First-principles data

compound; symmetry; case; functional; remark; result
barium zinc oxide; P3₁21, #152; point defect Hᵢ; HSE06; -; "transition level above valence band (+1/-1) 2.86 eV; transition level below conduction band (+1/-1) 1.08 eV"
Be2PN3; Cmc21; interstitial Cu; r2SCAN with HSE06 band edges; -; "transition level above valence band (+3/+2) 0.27 eV; transition level below conduction band (+3/+2) 6.06 eV; transition level above valence band (+2/+1) 1.12 eV; transition level below conduction band (+2/+1) 5.20 eV"
SrCa₂O₃ (strontium calcium oxide); P-3m1, #164; point defect Hᵢ; r2SCAN with HSE06 band edges; -; "transition level above valence band (+1/-1) 3.45 eV; transition level below conduction band (+1/-1) 1.56 eV"
3C-carborundum; -; point defect La_C; HSE06; further charges may be stable; "transition level above valence band (+3/+2) 1.04 eV; transition level below conduction band (+3/+2) 1.19 eV; transition level above valence band (+2/+1) 1.73 eV; transition level below conduction band (+2/+1) 0.50 eV"
zinc aluminum sulfide; Fd-3m, #227; point defect Sᵢ; HSE06; -; "transition level above valence band (+2/+1) 0.26 eV; transition level below conduction band (+2/+1) 3.17 eV; transition level above valence band (+1/0) 0.88 eV; transition level below conduction band (+1/0) 2.55 eV"
Tb2SiCl2; P-3m1; interstitial Si; HSE06; "further charges may be stable; 4f levels left out"; "transition level above valence band (+2/+1) 0.15 eV; transition level below conduction band (+2/+1) 0.03 eV; transition level above valence band (+1/0) 0.19 eV; transition level below conduction band (+1/0) 0.00 eV"
SrCuAs (strontium copper arsenide); P6₃/mmc, #194; point defect Cu_Sr; DD-RSH-CAM; -; "transition level above valence band (0/-1) 0.00 eV; transition level below conduction band (0/-1) 0.64 eV"
zircon (ZrSiO₄); -; point defect Al_Si; HSE06; further charges may be stable; "transition level above valence band (0/-1) 0.63 eV; transition level below conduction band (0/-1) 5.82 eV"
germanium; -; point defect Kᵢ; r2SCAN with HSE06 band edges; -; "transition level above valence band (+1/0) 0.76 eV; transition level below conduction band (+1/0) 0.00 eV"
zinc telluride; -; Al_Zn–Al_Zn complex; r²SCAN; -; transition level above valence band (+2/0) 1.44 eV
Cs₃Al₂Sb₃ (cesium aluminum antimonide); P2₁/m, #11; point defect Cr_Al; HSE06; -; "transition level above valence band (+1/0) 0.27 eV; transition level below conduction band (+1/0) 0.99 eV; transition level above valence band (0/-1) 0.58 eV; transition level below conduction band (0/-1) 0.68 eV; transition level above valence band (-1/-2) 1.23 eV; transition level below conduction band (-1/-2) 0.02 eV"
low-temperature Ru₂Ge₃; -; point defect Al_Ge, crystallographic site 8d, x/a = 0.17, y/b = 0.07, z/c = 0.59; r2SCAN with HSE06 band edges; -; "transition level above valence band (0/-1) 0.00 eV; transition level below conduction band (0/-1) 0.87 eV"
Sr2ScTaO6; P21/c; interstitial H; HSE06; -; "transition level above valence band (+1/-1) 4.22 eV; transition level below conduction band (+1/-1) 0.88 eV"
alpha-aluminium oxide; R-3c, #167; C_Al–Y_Al complex; HSE06; "C_Al–Y_Al(-3) can rearrange into a lower defect; C_Al–Y_Al(-3) is lower with its parts further apart; C_Al–Y_Al(-3) has rearranged away from the named sites; C_Al–Y_Al(-4) has rearranged away from the named sites; the host may rearrange around C_Al–Y_Al(-4)"; "transition level above valence band (-3/-4) 6.22 eV; transition level below conduction band (-3/-4) 1.88 eV"
PKU-5 (Al4B6O15); -; interstitial H; r2SCAN with HSE06 band edges; -; "transition level above valence band (+1/-1) 3.92 eV; transition level below conduction band (+1/-1) 3.84 eV"
LiNbO3-type lithium metatantalate; -; point defect Mo_Li; r2SCAN with HSE06 band edges; further charges may be stable; "transition level above valence band (+2/+1) 4.20 eV; transition level below conduction band (+2/+1) 1.19 eV; transition level above valence band (+1/-1) 4.41 eV; transition level below conduction band (+1/-1) 0.97 eV"